Calculated properties

A neutral missing silicon atom (v_Si) (next to 4 Si) in Si3 Sn1 [R-3m] (32-atom cell, Sn-rich) was studied in WC (remark: doubtful: it includes the strain energy of another functional's geometry), where its formation energy E_f equals 3.16 eV. Within PET-MAD-S 1.6 (machine-learned potential), a neutral missing tin atom (v_Sn) in A15 Nb3Sn [Pm-3n] (32-atom cell, Sn-rich) is found to have a formation energy E_f of 4.31 eV. A neutral F vacancy in matlockite-type BaFCl [P4/nmm] (24-atom cell, from the pure elements) was studied in PBEsol, where its formation energy E_f equals 6.25 eV. A neutral missing indium atom (v_In) in B1 In1 P2 [R3m] (28-atom cell, from the pure elements) was studied in PBEsol, where its formation energy E_f equals -0.25 eV. Within r2SCAN, a neutral Sb vacancy in SbAs [R3m] (32-atom cell, As-rich) is found to have a formation energy E_f of 1.44 eV. Within LDA, a neutral missing molybdenum atom (v_Mo) (site 2 of 4) in Mo4 S5 Se3 [P3m1] (36-atom cell, from the pure elements) (remark: doubtful: it includes the strain energy of another functional's geometry) is found to have a formation energy E_f of 5.33 eV. Within MACE-MPA-0 (machine-learned potential), a neutral missing magnesium atom (v_Mg) (site 2 of 2) in Mg1 O2 Zn1 [C2/m] (32-atom cell, from the pure elements) is found to have a formation energy E_f of 6.61 eV. A neutral As vacancy in skutterudite CoAs3 [Im-3] (32-atom cell, Co-rich) was studied in PBE, where its formation energy E_f equals 2.52 eV. A neutral missing germanium atom (v_Ge) (site 1 of 6) in Ge2 Si1 Sn1 [Pm] (24-atom cell, from the pure elements) was studied in PBEsol (remark: doubtful: it includes the strain energy of another functional's geometry), where its formation energy E_f equals 0.76 eV. Neutral lanthanum on the bismuth site (La_Bi) in Bi2 Cl1 La1 O4 [P4/mmm] (32-atom cell, from the pure elements) was studied in PBEsol, where its formation energy E_f equals -5.54 eV. Within PBE+D3(BJ), a neutral F interstitial in GeSi5N8 [Pm] (28-atom cell, from the pure elements) (remark: doubtful: it includes the strain energy of another functional's geometry) is found to have a formation energy E_f of -0.80 eV. Within PET-MAD-S 1.6 (machine-learned potential), neutral rhodium on the copper site (Rh_Cu) in Al2 Cu1 Rh1 [P4/mmm] (32-atom cell, from the pure elements) is found to have a formation energy E_f of -1.94 eV. A neutral missing germanium atom (v_Ge) (6-fold site) in Ge5 N8 Si1 [R-3m] (28-atom cell, from the pure elements) was studied in PBE (remark: doubtful: it includes the strain energy of another functional's geometry), where its formation energy E_f equals 7.00 eV. Within r2SCAN+D3(BJ), a neutral missing niobium atom (v_Nb) (next to 3 C and 3 N) in C1 N2 Nb3 [P-6m2] (24-atom cell, from the pure elements) is found to have a formation energy E_f of 4.52 eV. A neutral missing nitrogen atom (v_N) in C1 N1 Nb2 [Imm2] (32-atom cell, from the pure elements) was studied in PBE, where its formation energy E_f equals 3.19 eV. Within r2SCAN+D4, neutral mercury on the gallium site (Hg_Ga) (site 1 of 2) in defect chalcopyrite HgGa2Se4 (35-atom cell, from the pure elements) (remark: doubtful: it includes the strain energy of another functional's geometry) is found to have a formation energy E_f of 2.32 eV. A neutral native chromium interstitial (Cr_i) in Cr2 O3 [R-3c] (40-atom cell, Cr-rich) was studied in PW91 (remark: doubtful: it includes the strain energy of another functional's geometry), where its formation energy E_f equals 4.65 eV. Within MACE-MPA-0 (machine-learned potential), a neutral Si vacancy in Zn2GeSiN4 [Pc] (32-atom cell, from the pure elements) is found to have a formation energy E_f of 10.54 eV. Within SevenNet-0+D3(BJ) (machine-learned potential), the neutral copper interstitial (Cu_i) in trigonal Li2ZrF6 (27-atom cell, from the pure elements) is found to have a formation energy E_f of 3.67 eV. A neutral missing tin atom (v_Sn) in half-Heusler TiPtSn (24-atom cell, from the pure elements) was studied in SCAN (remark: doubtful: it includes the strain energy of another functional's geometry), where its formation energy E_f equals 4.95 eV. A neutral missing aluminum atom (v_Al) (site 1 of 6) in Al6 As5 P1 [P3m1] (36-atom cell, from the pure elements) was studied in PBEsol+D3(BJ) (remark: doubtful: it includes the strain energy of another functional's geometry), where its formation energy E_f equals 3.87 eV. A neutral Ca vacancy in C15 CaIr2 [Fd-3m] (24-atom cell, Ca-rich) was studied in PBE (remark: doubtful: it includes the strain energy of another functional's geometry), where its formation energy E_f equals 3.49 eV. A neutral Cs vacancy in rock-salt CsBr [Fm-3m] (32-atom cell, Br-rich) was studied in SevenNet-l3i5+D3(BJ) (machine-learned potential), where its formation energy E_f equals -0.92 eV. A neutral missing nitrogen atom (v_N) (next to 6 Ti) in C1 Hf2 N4 Ti3 [R-3m] (40-atom cell, from the pure elements) was studied in r2SCAN, where its formation energy E_f equals 3.01 eV.